Simulation summary

Within r²SCAN, BaAgGa2 (R-3m) is found to have an imaginary dielectric function ε2 (interband only) at 3 eV of 9.8 and an imaginary dielectric function ε2 (interband only) at 5 eV of 5.9. Within r²SCAN, YRhGa₂ (No. 63) is found to have an imaginary dielectric function ε2 (interband only) at 3 eV of 11 and an imaginary dielectric function ε2 (interband only) at 5 eV of 9.5.